Formula  Symmetry  Case  Theory  Result
hexagonal molybdenum germanide MoGe2  P6222  -  MACE-MPA-0 (machine-learned potential)  highest phonon frequency at q = 0 for the cell used in the calculation 229.2 cm-1
tetragonal cobalt gallium selenide CoGa2Se4  I-42m  biaxially strained by +1.5% in the (001) plane, cell otherwise fixed  DFT-PBEsol  highest phonon frequency at q = 0 for the cell used in the calculation 267.7 cm-1; highest spin moment of any atom 2.043 Bohr magnetons; strain-induced change in total energy 3.079 meV atom⁻¹; mean in-plane normal stress in the tension-positive convention 1.395 GPa
orthorhombic Ba3SiO  Imma  -  DFT-PBEsol  highest phonon frequency at q = 0 for the cell used in the calculation 309.9 cm-1
tetragonal GaYO2S  P4mm  -  DFT-PBEsol  highest phonon frequency at q = 0 for the cell used in the calculation 641.9 cm-1
Sn3GeO6  R3  -  r2SCAN+rVV10  highest phonon frequency at q = 0 for the cell used in the calculation 647.1 cm-1; Sn2O3–Ge2O3 mixing energy (R-3 endmembers as reference) 43.61 meV atom⁻¹
rhombohedral BeRb2Cs2AsP  R3m  -  WC  highest phonon frequency at q = 0 for the cell used in the calculation 812.0 cm-1; Cs2Rb2BeP2–Cs2Rb2BeAs2 mixing energy (R-3m endmembers as reference) 0.379 meV atom⁻¹
orthorhombic strontium magnesium platinum silicide SrMgPtSi2  F222  -  PET-OMat-S (machine-learned potential)  highest phonon frequency at q = 0 for the cell used in the calculation 381.6 cm-1
orthorhombic Ga2In2NP2As  Pmm2  -  PET-OMAD-S (machine-learned potential)  highest phonon frequency at q = 0 for the cell used in the calculation 492.1 cm-1; In4NP2As–Ga4NP2As mixing energy (Pmm2 endmembers as reference) 41.62 meV atom⁻¹
rhombohedral cesium potassium lanthanum iodide CsK2LaI6  R3  -  DFT-HSE06  highest phonon frequency at q = 0 for the cell used in the calculation 131.5 cm-1
K2PbI4  C2/m  -  DFT-HSE06  highest phonon frequency at q = 0 for the cell used in the calculation 109.1 cm-1
tetragonal zinc beryllium selenide ZnBeSe2  I-42d  -  DFT-r2SCAN  highest phonon frequency at q = 0 for the cell used in the calculation 512.4 cm-1
Ta2Zr  C2/m  -  PET-OMAD-S (machine-learned potential)  highest phonon frequency at q = 0 for the cell used in the calculation 159.2 cm-1
orthorhombic ZnHgMg2Te2S2  Fmm2  -  vdW-DF2  highest phonon frequency at q = 0 for the cell used in the calculation 305.6 cm-1; Mg2HgZnS4–Mg2HgZnTe4 mixing energy (I-42m endmembers as reference) 38.19 meV atom⁻¹
Si2S3O  C2  -  DFT-r2SCAN  highest phonon frequency at q = 0 for the cell used in the calculation 964.8 cm-1; SiS2–SiO2 mixing energy (I-42d endmembers as reference) 72.60 meV atom⁻¹
monoclinic gadolinium gallium oxide GdGaO3  C2/m  -  DFT-r2SCAN  highest phonon frequency at q = 0 for the cell used in the calculation 711.6 cm-1; highest spin moment of any atom 6.899 Bohr magnetons
orthorhombic intermetallic Sr2Sc2InGa  Imma  -  DFT-r2SCAN  highest phonon frequency at q = 0 for the cell used in the calculation 238.5 cm-1; SrScIn–SrScGa mixing energy (P4/nmm endmembers as reference) 6.118 meV atom⁻¹; density of states within about 0.4 eV of the Fermi energy 0.559 states/eV per atom